Calculated properties

* non-crystalline InGaZnO₄ formed by cooling at 270 kelvin per picosecond, In atom (neighbours O at 2.02, 2.07, 2.09, 2.25, 2.31 and 2.52 Å; nearest metal Ga at 3.00 Å; 4.8 Å from the defect) at an O vacancy holding one H (charge 0; as H on metal; the missing O was bonded to 1 In, 1 Ga and 2 Zn; nearest metals Ga at 1.9 Å, Zn at 2.4 Å, Zn at 2.5 Å, In at 2.9 Å and Ga at 3.4 Å): r2SCAN meta-GGA (remark: not checked against measurements; a learned potential made the glass; this method's Ga and In couplings were 30 to 70% too small in two measured radicals; the isotropic part lacks core polarization; this form is never the stable one in HSE06) isotropic ¹¹⁵In hyperfine coupling -21.4 MHz, principal ¹¹⁵In hyperfine value (smallest in size) -20.5 MHz, principal ¹¹⁵In hyperfine value (middle in size) -21.7 MHz, principal ¹¹⁵In hyperfine value (largest in size) -21.9 MHz